First-principles data

bare copper(111), reaction SiH3(NSi2H6) → SiH2(NSi2H6)* + H* at a full inhibitor layer of butanethiol (bound by BuSH → C4H9S* + ½ H2; 6.1 per nm²), 1.48 nm² slab cell, gas phase at 10 Pa by transition-state theory on rev-vdW-DF2//r2SCAN+rVV10 (remark: not checked against measurements; a surface atom is drawn up, over an unknown barrier; from a constrained structure, not a true saddle; with estimated vibrations) -> Ea(from adsorbed state, 250 °C) in the Arrhenius rate law 2.91 eV, decadic logarithm of the rate coefficient in s⁻¹ for reaction out of the adsorbed state at 250 °C -18.1, log10 of the reaction probability per surface collision at 250 °C -32.2
O-precovered W(110) (θ = 0.5 ML, threefold hollows, 2×1 structure), reaction C3H9Si* → CH3* + C2H6Si* at a full inhibitor layer of (dimethylamino)trimethylsilane (bound by SiMe3(NMe2) → SiC3H9* + C2H6N*; 1.2 per nm²), lateral cell area: 1.70 nm² by r2SCAN+rVV10 (remark: this method missed its lab check on layers' densities and losses; the products may lie far above their lowest places) -> reaction energy to the adsorbed products 0.58 eV